Formula	Symmetry	Case	Functional	Néel temperature TN from a fit to the energies of magnetic orderings [K]	expt.
rutile-type palladium difluoride	P42/mnm, No. 136	transition: Néel	r2SCAN fit to orders, Monte Carlo	301	Néel temperature = 217 K (rutile)